DFT results

Pb<sub>2</sub>Ti<sub>3</sub>O<sub>8</sub> (P2<sub>1</sub>/m, monoclinic); r²SCANh; computed minimum direct band gap 3.52 eV; computed E<sub>g</sub>^SOC 3.40 eV; volumetric mass density 6.51 g/cc; E<sub>compound</sub> − E<sub>competing</sub> phases 77 meV atom⁻¹
ν-dysprosium orthoborate; r²SCAN0 (remark: 4f levels left out); computed minimum direct band gap 8.48 eV